At the ωB97X-D3(BJ) level, the ligand-exchange pathway from Co(CH₂CHCH₂)(CO)₃ + Al(C₂H₅)₃ to Co(C₂H₅)(CO)₃ + Al(CH₂CHCH₂)(C₂H₅)₂ in the gas phase shows a length of the first reactant's cobalt–carbon bond undergoing reaction of 1.99 Å, a MBO(Co–C) for the reacting bond in the first reactant of 1.93, a q(Co) (Hirshfeld, reactant 1) of -0.02 e, a d(Al–C) of the reacting bond in the second reactant of 1.96 Å, a Mayer bond order of the second reactant's reacting aluminum–carbon bond of 1.03 and a q_Hirshfeld(Al) in reactant 2 of 0.57 e. According to ωB97X-D3(BJ), the transition state of the gas-phase protolysis Co(EtCp)2 + HCl → Co(EtCp)Cl + EtCpH (quartet path; EtCpH: 1-ethylcyclopentadiene) has a length of the breaking Co–C bond of 2.17 Å, a Co-C Mayer bond order (breaking bond) of 1.24, a length of the breaking H–Cl bond of 1.33 Å, a H-Cl Mayer bond order (breaking bond) of 0.82, a d(Co–Cl) of the forming bond of 2.89 Å and a Mayer bond order of the forming Co-Cl bond of 0.20.